Simulation summary

[DFT-PBEsol] wurtzite Al0.67Sc0.33N with Lu on 2.08% of the cation sites, stress-free, one quasi-random Al31Sc16LuN48 cell, uniform polarization reversal through the layered hexagonal structure (remark: not checked against measurements): switching barrier = 52.5 meV per formula unit, energy of the reversed state relative to the start, with the dopants left in place = 2.8 meV per formula unit, spontaneous polarization (half the charge switched along c) = 106.6 μC/cm²